Simulation summary

| Crystal | Symmetry | Functional | Remark | Result |
|---|---|---|---|---|
| TiSnS$_{4}$ | I-4 | B3PW91 | - | calculated direct band gap 2.596 eV |
| nickel trialuminide | Pmmm | vdW-DF | without LO-TO splitting | highest optical phonon frequency at Γ 364 cm-1 |
| ordered CdSi$_{0.5}$Ge$_{0.5}$P$_{1.5}$As$_{0.5}$ | P1 | DFT-HSE06 | - | cell length a 5.763 Å; cell parameter along the b axis 5.803 Å; unit cell dimension c 6.738 Å; density ρ 4.551 g/cc; average nearest-neighbour interatomic distance 2.354 Å |
| AgIn$_{3}$As$_{2}$Te$_{2}$ | P-4m2 | optPBE-vdW | - | volume per atom 33 Å³/atom |